crystal  space group  case  method  remark  result
Tl2PbBr2I2  C2/m  -  PBEsol  -  shear modulus (Hill average) 6.07 GPa; Young's modulus (Hill average) 16.26 GPa; highest zone-centre vibration of the computed cell 118.9 cm⁻¹; Poisson's ratio (Hill average) 0.339; longitudinal speed of sound in a polycrystal 1.947 km/s; transverse speed of sound in a polycrystal 0.962 km/s
ordered RbCd₀.₅Zn₀.₅P  P-6m2  -  r²SCAN  -  formation energy -0.47 eV per atom
RhIrBaO₆  P312  uniaxially strained by +1% along [0001]  SevenNet-0 (machine-learned potential)  without LO-TO splitting  highest zone-center phonon frequency 590 cm⁻¹
Al₅InAs₃P₃  P3m1  -1% biaxial strain parallel to (0001)  LDA  -  computed smallest direct gap 1.060 eV
ordered In₀.₅Ga₀.₅Pd  Cmcm  -  PET-OMat-S (machine-learned potential)  -  lowest optical phonon at the zone centre (negative if imaginary) 24.71 cm⁻¹
MoScB₂  Amm2  -  PBEsol  -  volume 11.2 Å³ per atom
ZrTa2MoSi2  Cm  -  HSEsol  -  density of states within about 0.2 eV of the Fermi level 0.418 states/eV per atom
AlAuTe₂  I-42d  -  SOGGA  without LO-TO splitting  highest zone-center phonon frequency 312 cm⁻¹
Al2GaB2P5  Cm  -  r²SCAN  -  hole mass (harmonic mean over directions) 0.324 m_e; highest zone-centre vibration of the computed cell 686.6 cm⁻¹; energy of mixing from Al3B2P5 and Ga3B2P5 in the Imm2 structure -1.327 meV/atom
TiAg₃LiS₄  P-43m  -  PBEsol+U  -  static dielectric constant 18.7
TiTaV2Ge2  P4mm  -  SG4  -  density of states within about 0.2 eV of the Fermi level 0.449 states/eV per atom
CuCaGe  P4/nmm  -  PBEsol  -  formation energy -0.48 eV per atom
PtGe2  Pnnm  -  PBEsol  -  electron-phonon coupling constant λ 0.408; electrons' mean free path at 300 K 7.603 nm
CuLaMgP₂  P3m1  -0.8% biaxial strain parallel to (11-20)  PBEsol  doubtful  static dielectric constant 21.5
ordered In₀.₇₅Al₀.₂₅As₀.₅Sb₀.₅  Pmm2  +3% strain along the [010] axis, no transverse cell relaxation  r²SCAN0  -  computed smallest direct gap 1.151 eV
Zr2Ni2Si  Immm  -  vdW-DF2  doubtful: it includes the strain energy of another functional's geometry  formation energy -0.50 eV per atom